Computed values

crystal	symmetry	system	functional	remark	result	experiment
TaWMo₂	Fm3̄m	(1 1 0)-oriented surface, 4.5 Å slab	PBE	-	density of states within about 0.2 eV of the Fermi energy 0.984 states/eV per atom	-
InAlSb₂	P3m1	(112̄0)-oriented surface, 6.7 Å slab	r2SCAN	-	conduction band minimum below the vacuum level 4.43 eV	-
Ti₂TaPd₃Si₃	Amm2	-	r2SCAN	-	formation energy per atom -0.76 eV atom⁻¹	-
marcasite FeTe2	Pnnm	(010) surface, 9.1 Å film	LDA	doubtful	γ_surf 1.19 J/m2	-
YSc₆N₇	R3̄m	-	r2SCAN	-	unit cell dimension a 3.230 angstrom; c-axis length 55.38 angstrom	-
InTe	I4/mcm	(1 0 1)-oriented surface, 5.4 Å slab	r2SCAN	doubtful: it includes the strain energy of another functional's geometry	γ_surf 0.17 J/m2	-
Pd	-	(1 1 1)-oriented surface, 9.0 Å slab	PBEsol	-	work function φ 5.37 eV	work function = 5.16 eV (single crystal, (111) face)
Ti₃W₃Al₂C₄	P3̄m1	Fe_{Al}, dopant: Fe, 25%	PBE	-	density of states within about 0.4 eV of the Fermi energy 0.414 states/eV per atom; spin polarization near the Fermi level -2.71 %; total spin moment m_s of the cell 1.552 Bohr magnetons; maximum site-projected spin moment 1.864 Bohr magnetons	-
TaNbAsP	Imm2	Si_{As}, on 1 of 9 sublattice sites	PBE	doubtful: it includes the strain energy of another functional's geometry	substitutional energy 0.70 eV	-
BaLa₂ZrO₆	P2₁/c	-	PBE	-	electron effective mass 0.66 m0	-
wurtzite MgO	P63mc	(10-10) surface, 5.7 Å film	PBEsol	-	conduction band minimum below the vacuum level 2.66 eV	MgO (rocksalt, Fm-3m): electron affinity = 0.85 eV (300 K)
1T-HfSe₂	P3̄m1	sheet, 2L	PBE	-	conduction band minimum below the vacuum level 5.03 eV	-